* ZnInGaO4 in R3m, Ag on Zn's site, ordered model, charge +1: PBEsol (partly with r²SCAN force constants) + T-matrix (remark: not checked against measurements; the defect's scattering is probably a little low; a charged defect's resonance can depend on the cell's size; the real, disordered material conducts heat much less well) frequency of the lowest phonon-scattering resonance, sharp or broad, determined from scattering phase shifts 2.1 THz
* Pca2_1 HfO2(111) ferroelectric capacitor with Ag(111) electrodes under short-circuit boundary conditions, 6-cation-layer monodomain film, abrupt interfaces, face-centered cubic silver strained to match, cubic fluorite as the polarization reference: TASK on r²SCAN+rVV10 geometries (remark: the same calculation in r2SCAN+rVV10 missed its lab check; the electrode is strained by up to 7.0%; an electrode reconstructed; includes any change in the interface's bonding) switching-induced shift of the electron injection barrier (P away from minus toward the electrode) 0.64 eV
* the reaction MoHCp(CO)3* → MoH(cyclo[CCHCHCHCH])(CO)3* + H* on Mo(110) precovered with 1.7 (Cp) per nm², 1.75 nm² cell: harmonic transition-state theory on r²SCAN+rVV10//rev-vdW-DF2 (remark: the same calculation in rev-vdW-DF2 missed its lab check on clean surfaces' barriers; an adsorbed state may be short-lived; it may split as it lands; the barrier may be too high, as the path starts above the reactants' lowest state; may be too fast, as any rise to the separated fragments isn't counted) 200 °C forward rate constant, log10(k/s⁻¹) -5.4, 300 °C forward rate constant, log10(k/s⁻¹) -2.1, 400 °C forward rate constant, log10(k/s⁻¹) 0.3
* (110) surface of CuCl, reaction Cu(py)* + pyridine(g) → Cu(py)2* (py = pyridine) at a top Cu atom (originally bonded to 3 Cl), surface unit cell of 1.60 nm²: r²SCAN+rVV10 (remark: not checked against measurements; the whole slab distorted, so it may not be the real surface) reaction energy of ligand uptake -1.00 eV